| crystal | symmetry | method | remark | result |
|---|---|---|---|---|
| monoclinic TlReF6 | C2/m | r2SCAN | - | average net Bader charge per Tl atom 0.96 e; average net Bader charge per Re atom 2.92 e; average net Bader charge per F atom -0.65 e |
| rhombohedral Ni3Cu | R-3m | r²SCAN + spin-orbit coupling | - | orbital magnetic moment of nickel with spins along c 0.044 μB; orbital moment μL of Ni for spins parallel to the a axis 0.045 μB |
| trigonal KCrVCl6 | P-31c | HSE06 | - | computed lowest direct bandgap 1.99 eV |
| rhombohedral Mg3ZnO4 | R-3m | r2SCAN | - | average net Bader charge per Mg atom 1.74 e; average net Bader charge per Zn atom 1.32 e; average net Bader charge per O atom -1.64 e |
| SrAl2Sn2 | I4/mmm | r2SCAN | - | wavelength at the reflectance minimum 740 nm; reflectance at the dip 49 % |
| LaZrAs2 | R-3m | r2SCAN | - | average net Bader charge per La atom 1.55 e; average net Bader charge per Zr atom 1.75 e; average net Bader charge per As atom -1.65 e |
| orthorhombic Sc2Pd | Pnma | r2SCAN | - | average net Bader charge per Sc atom 1.40 e; average net Bader charge per Pd atom -2.81 e |
| rhombohedral Cs5PtSb2 | R-3m | r²SCAN+rVV10 | - | Sb-site Vzz -7.65 ×10²¹ V/m²; antimony electric field gradient (EFG) asymmetry parameter 0.00; magnitude of CQ(Sb) 100 MHz; maximum antimony nuclear quadrupole resonance (NQR) frequency 30.1 MHz |
| orthorhombic Co2Zn | Cmcm | HSE06 | - | computed bandgap energy 0.00 eV |
| SrH2 | P63/mmc | r2SCAN | - | average net Bader charge per Sr atom 1.48 e; average net Bader charge per H atom -0.74 e |
| KBaY(BO3)2 | R3m | r2SCAN | - | distance to the convex hull 0.0 meV atom⁻¹; cohesive energy (E_coh) 6.36 eV atom⁻¹; crystallographic density Dx 4.21 g/cm³ |
| orthorhombic RbBaZnF6 | Imma | r2SCAN | - | Rb 4p electron count per atom (filled states) 6.0; normalized first moment of the occupied Rb 4p projected density of states about the VBM -7.19 eV; Ba 5p electron count per atom (filled states) 5.9; normalized first moment of the occupied Ba 5p projected density of states about the VBM -8.66 eV; Zn 3d electron count per atom (filled states) 9.6; normalized first moment of the occupied Zn 3d projected density of states about the VBM -4.87 eV |
| tetragonal Hf2MoZn | P4/mmm | r2SCAN | metallic, and in good metals electrons carry most of the heat | bulk/shear modulus ratio 2.53; longitudinal wave velocity 4.11 km s⁻¹; shear-wave speed cs 2.09 km s⁻¹; average sound speed v_avg 2.35 km s⁻¹; Debye temperature (ΘD) 266 K; minimum phonon thermal conductivity 0.67 W/mK |
| monoclinic Li4CoMnO6 | C2 | r²SCAN+U shifted to the HSE06 gap | - | long-wavelength refractive index 2.33; ε∞ 5.41; real refractive index (589 nm) 2.48; Δn (long-wavelength limit) 0.217; birefringence value (Δn) at λ = 589 nm 0.275; Abbe number Vd 10 |
| orthorhombic KNbV2O8 | Pnma | r2SCAN | - | density of states effective mass for electrons 4.9 mₑ; effective density of states for electrons at T = 300 K 2.7e+20 cm⁻³; energy offset of the second conduction band from the first 0.00 eV; effective hole mass 10 mₑ; hole density-of-states effective mass 15 mₑ; VB effective density of states at 300 K 1.5e+21 cm⁻³ |
| tetragonal Pd5Zn2In | I4/mmm | r2SCAN | - | Zn-site Vzz -0.85 ×10²¹ V/m²; zinc electric field gradient (EFG) asymmetry parameter 0.00; magnitude of CQ(Zn) 2.50 MHz; maximum zinc nuclear quadrupole resonance (NQR) frequency 0.751 MHz; In-site Vzz -1.18 ×10²¹ V/m²; indium electric field gradient (EFG) asymmetry parameter 0.00 |